Crystal & Symmetry & Theory & Remark & Density of states within about 0.4 eV of the Fermi energy [states/eV per atom] & Spin polarization near E$_{F}$ [%] & Voigt–Reuss–Hill shear modulus [GPa] & Young's modulus (Voigt–Reuss–Hill average) [GPa] & C11 [GPa] & C12 [GPa] \\
\hline
AgCr$_{4}$NiS$_{8}$ & F$\bar{4}$3m & PBEsol & doubtful & 0.430 & 68.00 & 33.60 & 89.50 & 131.5 & 67.24 \\